Calculations on an In atom (bonded to 4 O; to 5 O without the defect; 2.50 Å from the defect) at an O vacancy holding one H (charge +1; as H on metal; the missing O was bonded to 2 In and 2 Zn; nearest metals Zn at 1.9 Å, Zn at 1.9 Å, In at 2.1 Å, In at 2.5 Å and Zn at 3.7 Å) in amorphous 3:1:1 indium-gallium-zinc oxide with HSE06 on r2SCAN geometries (remark: such values missed their lab check, which had only other elements; a learned potential made the glass) yield a ¹¹⁵In NQCC (C_Q) of 302 MHz. With r2SCAN molecular dynamics, we obtain for a struck N lattice atom in GaN (gallium mononitride) (P6_3mc, hexagonal) (wurtzite structure, bonded to 4 Ga, 192-atom cell at 0 K, kicked about 3° off the line of one of its bonds, away from that neighbour, 68° from pointing at a bonded neighbour, 107° from the c axis, on a line that passes 1.4 Å from the N atom 4.3 Å ahead, one trajectory after a recoil of 17.2 eV) a primary knock-on atom (PKA) kinetic energy Ek at a simulation time of 291.72 fs of 0.12 eV and a primary knock-on atom (PKA) kinetic energy Ek at a simulation time of 439.48 fs of 0.14 eV. Calculations on gaseous CoCp(PMe3) (name: (cyclopentadienyl)(trimethylphosphine)cobalt) with ωB97X-D3(BJ) yield a zero-point vibrational energy (ZPVE) of 5.429 eV. With HSE06 + one-dimensional multiphonon theory, we obtain for the Ni_Ge defect in rutile germanium(IV) oxide (P4_2/mnm, tetragonal) (net spin 1 μB at charge -1 and 2 μB at charge -2) (remark: other routes probably dominate; depends on where the coupling is taken; such values missed their lab check badly, and real capture can be far faster) a σn (direct multiphonon, 300 K, q = -1) of 9.2e-24 cm², a σn (direct multiphonon, 150 K, q = -1) of 3.8e-24 cm², a σn (direct multiphonon, 450 K, q = -1) of 1.4e-23 cm², an electron trapping coefficient at room temperature via direct multiphonon emission, trap charge state -1 prior to capture of 2.1e-16 cm³/s and a thermal activation energy of σn near 300 K, electron capture at q = -1 of 0.03 eV. With PBEsol ΔSCF on r2SCAN+rVV10 geometries, we obtain for a C atom (bonded to H and 2 O, and to N of the surface) of intact adsorbed HCOOH on bare (0001) β-Si3N4 (coverage 0.67 per nm²) (remark: not checked against measurements; the surface is metastable, as it has a lower form; at best metastable, as a reacted form is lower) a C 1s core-level binding energy shift ΔEB referenced to C coordinated by H and 2 O in the free HCOOH molecule of -1.12 eV. Calculations on the Ar_i defect in α-gallium sesquioxide (R-3c, rhombohedral) (in the growth that favours it most, with chemical potentials relative to the elements of 0 eV for Ar) with r2SCAN with HSE06 band edges (remark: a lower state may be missing; an unsure finite-size correction; not checked against measurements) yield an E_form at the VBM (q = +3) of 3.53 eV. Calculations on the surface reaction H2(a) → 2 H(a) on ruthenium (0001) precovered with 1.9 Me-amd per square nanometre (1.59 nm² cell, Me-amd: N,N'-dimethylacetamidinate) with rev-vdW-DF2 yield a transition-state H–H bond length for the bond being broken of 1.11 angstrom, a magnitude of the TS imaginary frequency with the slab atoms held fixed of 663 1/cm, a net adsorbate charge at the transition state from Bader analysis of -0.15 e and an E_ZPE(TS) − E_ZPE(IS) of -0.04 eV. Calculations on NiSi (nickel monosilicide) (Pnma, orthorhombic) (MnP-type structure, axes b < a < c, in hydrostatic tension) with r2SCAN (remark: past the first instability in r2SCAN) yield a volumetric strain at 8% mean normal strain of 25.9 %, a volumetric strain at 10% mean normal strain of 33.0 % and a volumetric strain at 12% mean normal strain of 39.5 %. Calculations on the reaction 1/2 [ScBr3]2(g) + 4 SiCl4(g) + 7/2 H2(g) → ScSi(s) + 3 SiBrCl3(g) + 7 HCl(g) with CCSD(T) with measured sublimation enthalpies and rev-vdW-DF2's formation energy of the solid yield a reaction enthalpy at 298 K of 6.74 eV. Calculations on a nearest-neighbor Mg_Si–Ga_Si pair in low quartz (silicon(IV) oxide) (in its lowest form at each charge) with r2SCAN (remark: the supercell may bias an open shell's anisotropy; not checked against measurements) yield a P_min (q = 0), lowest principal value of the elastic dipole tensor Pij (P > 0 for expansion) of -7.5 eV, an intermediate eigenvalue of the elastic dipole tensor in charge state 0 (positive for lattice expansion) of 3.8 eV and a largest principal value of the elastic dipole tensor in charge state 0 (positive for lattice expansion) of 10.2 eV. Calculations on a single Nb adatom at an A step (with a square microfacet) of Al(111) with r2SCAN+rVV10 (remark: the adatom is metastable, as it's lower once it enters or rearranges the surface; functionals disagree on its spin) yield a first-neighbor distance to Al at the foot of the step of 2.62 angstrom and an absolute Hirshfeld spin moment at the foot of the step of 1.23 Bohr magnetons. With r2SCAN, we obtain for the Bi_In defect in InP (indium monophosphide) (charge 0) (remark: such values missed their lab check, which had only other elements; one k-point can split like atoms by about 0.3 eV) a P 2p ΔBE (initial state, defective minus perfect crystal, 4-atom average at 2.7 Å from the defect center) of -0.08 eV, an In 3d ΔBE (initial state, defective minus perfect crystal, 12-atom average at 4.2 Å from the defect center) of -0.01 eV and a P 2p ΔBE (initial state, defective minus perfect crystal, 4-atom average at 4.9 Å from the defect center) of 0.03 eV. With rev-vdW-DF2, we obtain for the reaction Rh(C2H4)2(acac)* → Rh(C2H4)(acac)* + C2H4* on Rh(111) precovered with 6.4 CH3 per nm² (1.57 nm² cell, acac: acetylacetonate) (remark: this method missed its lab check on clean surfaces' barriers; a lower path may have been missed; DFT didn't follow the whole path) a forward activation barrier from the adsorbed reactant of 1.34 eV and an apparent activation barrier, referenced to the gas-phase reactant of 0.44 eV. With PBEsol, we obtain for interstitial O next to a vacancy of Al in Al6Re (Cmcm) (vacancy on the 8f Al site) (remark: not checked against measurements; only metastable, as the same atoms are lower as a pair) a defect formation energy relative to the lowest-energy O site at the Al-rich limit where a native defect becomes spontaneous of 1.67 eV, a defect formation energy relative to the lowest-energy O site at the Re-rich limit where a native defect becomes spontaneous of 1.24 eV and an E_f − E_f,min for O sites at mid-range chemical potentials of 1.46 eV. With PBE0-D3(BJ) on r2SCAN+rVV10 geometries, we obtain for the reaction Si-O + H2S → Si-SH + H-O of one molecule with one Si-O bond in organosilicate glass (SiCOH) with CH2 as a quarter of its bridges (modelled as Si32C16O48H32) (at one 1.63 Å bond picked as typical, with the attacked Si bonded to 4 O, and the leaving O to 2 Si at an angle of 144° to the bond) (remark: the glass is a bond-switching model) a calculated electronic gap of the cell at k = 0 before the gas molecule enters of 7.01 eV, a calculated cell bandgap at the Γ point with the molecule adjacent, prior to reaction of 7.00 eV, a calculated Eg(Γ) at the transition state of 6.09 eV and a calculated zone-center band gap of the reacted supercell of 6.59 eV. With HSE06-D3(BJ)//r2SCAN+rVV10, we obtain for the reaction AlCl3(g) → AlCl2* + Cl* (dissociative adsorption; the two halves go to the two atoms of one dimer) at whichever two nearby dimer atoms give the lowest path (bare Ge and bare Ge) on 2×1-reconstructed clean Ge(001) (2.56 nm² cell) (remark: r2SCAN+rVV10 missed its lab check on barriers; the saddle may be that of another motion) an activation barrier from the adsorbed state of 0.51 eV, a TS energy vs. separated reactants of -1.44 eV, a reverse reaction barrier of 0.05 eV and an overall energy barrier (largest rise from any state to a later one) of 0.51 eV. With HSE06, we obtain for Hf on In's site next to interstitial O in bixbyite In2O3 (Ia-3) (charge 0, spin 1/2, on the In site with 6 O at a mean 2.19 Å, about C1 symmetry, nucleus: Hf with 7 O at 2.01 to 2.21 Å, part of the defect, 2.01 Å from the atom with the most spin) (remark: this charge is never the stable one; the isotropic part lacks core polarization) a smallest-magnitude principal value of the ¹⁷⁷Hf hyperfine tensor of -22.1 MHz, a ¹⁷⁷Hf principal hyperfine coupling constant (middle by magnitude) of -22.3 MHz and a principal component of A(¹⁷⁷Hf) with the largest absolute value of -24.1 MHz. With B3LYP-D4/C-PCM, we obtain for the first transition state in the aqueous cleavage of the Si-C bond of Si(OH)2-CH2 in the ring Si(OH)2CH2(SiH2CH2)2 (a cluster model of SiC or SiCO) by HF (3 further explicit waters, etchant at 1 mol/L, associative path; at this point: Si-F forms and 2 H transfers) a silicon–carbon separation along the bond to the leaving group of 1.872 angstrom, an imaginary-mode frequency νi (magnitude) of 113 1/cm, a silicon–fluorine separation along the forming bond of 2.224 angstrom and a ∠(forming bond, bond to LG) of 81 °. With DD-r2SCAN, we obtain for a nearest-neighbor La_Hf–C_O pair in monoclinic hafnium(IV) oxide (on the O site with 3 Hf neighbours at a mean 2.08 Å, net spin 1 μB at charge +2 and 2 μB at charge +1, in a metastable form at charge +2) (remark: it has rearranged away from the named sites; one charge is never the lowest (negative U); such values missed their lab check) a free-to-bound emission linewidth at 0 K (electron capture in charge state +2) of 0.61 eV. With PBE0-D3(BJ)//ωB97X-D3(BJ), we obtain for the gas-phase ligand exchange Ru(Me-amd)2(CO)2 + SiH(CH3)3 → RuH(Me-amd)(CO)2 + Si(CH3)3(N(C(CH3)(NCH3))(CH3)) (Me-amd: N,N'-dimethylacetamidinate) (remark: not checked against measurements; part of the path wasn't followed, so the barrier may be higher) a 298 K activation enthalpy for the singlet channel measured from the separated-reactant asymptote of 80.4 kJ/mol. With rev-vdW-DF2, we obtain for HCl* dissociation to Cl* + H* on Si-terminated NbSi2(10-12) at a preadsorbed SiCl density of 3.9 nm⁻² (1.53 nm² cell) (remark: not checked against measurements) a reaction energy at infinite separation of the adsorbed species of -0.83 eV. Calculations on a nearest-neighbor V_C–Al_C pair in cubic diamond (carbon) (charge 0, spin 1/2, about Cs symmetry, nucleus: C with 3 C at 1.51 to 1.52 Å and 1 Al at 2.06 Å, 2.73 Å from the atom with the most spin, mean of 2 alike) with HSE06 yield a carbon-13 contact hyperfine coupling of 85.8 MHz, a dipolar part of the ¹³C hyperfine interaction, (A∥ − A_iso)/2 of 30.5 MHz, an atomic spin population (Voronoi partitioning) of 0.271 electrons, a s contribution to the site's PAW-sphere spin magnetisation of 0.017 electrons and a p-projected spin magnetization within the atom's PAW sphere of 0.167 electrons. With HSE06 on r2SCAN geometries, we obtain for an O atom (bonded to 3 Ga; 3.37 Å from the defect) at interstitial H (charge -1; as a hydroxyl; nearest metals Ga at 2.5 Å, In at 2.7 Å, Ga at 2.7 Å, Ga at 2.9 Å and Ga at 2.9 Å) in amorphous In-Ga-O with In:Ga = 1:5 (remark: such values missed their lab check; a learned potential made the glass; metals trap two of the electrons, and in HSE06 such forms are almost never as stable as charge +1) a C_Q (e²qQ/h) of ¹⁷O of 6.49 MHz. Calculations on an unsupported Ø 0.87 nm nanowire with [111] axial orientation, made of OsSi (osmium monosilicide) (Pm-3m, cubic) (24 atoms per repeat, as Os12Si12) with r2SCAN (remark: another spin state competes) yield a g(EF), electronic density of states per atom at the Fermi level of 0.881 states/(eV atom).